* Sn_4 cluster on W(110) with a 1/2 ML (2×1) O overlayer in threefold hollows, minimum-energy piled-up or vertical arrangement: r2SCAN+rVV10 minimum Sn-Sn interatomic distance in the cluster 2.79 Å, min. distance to a surface oxygen atom 2.83 Å, qB(cluster) 0.54 e, total Hirshfeld spin moment of the cluster 0.0 Bohr magnetons, cluster–support adhesion energy, E_adh (gas-phase cluster fixed in the adsorbed geometry as reference, positive for binding) 6.21 eV
* Sn_6 on single-layer MoSe2, lowest in energy among the flat-lying isomers: r2SCAN+rVV10 minimum Sn-Sn interatomic distance in the cluster 2.82 Å, min. distance to a surface selenium atom 3.25 Å, qB(cluster) 0.40 e, total Hirshfeld spin moment of the cluster 1.3 Bohr magnetons, cluster–support adhesion energy, E_adh (gas-phase cluster fixed in the adsorbed geometry as reference, positive for binding) 1.24 eV